Calculated properties

amorphous SiO2 with 4.1 OH/nm², TiCl4 adsorbed on a full inhibitor layer of acetic acid (bound by AcOH + OH* → C2H3O2* + H2O; 3.4 per nm²), less one molecule per cell,, 10 Pa gas pressure, 1.45 nm² cell | transition-state theory on rev-vdW-DF2//r2SCAN+rVV10 (remark: not checked against measurements; one patch of a glass that a learned potential made; the slab has a lower form; with estimated vibrations) | log10 θeq of the intact molecule at 250 °C, neglecting reactions: -6.1
bare W(110) surface, HfCl4 adsorbed on a full inhibitor layer of pentanenitrile (bound by BuCN → C5H8N* + ½ H2; 2.7 per nm²), less one molecule per cell,, 10 Pa gas pressure, 1.48 nm² cell | transition-state theory on r2SCAN+rVV10 (remark: not checked against measurements; with estimated vibrations) | log10 θeq of the intact molecule at 250 °C, neglecting reactions: 0.0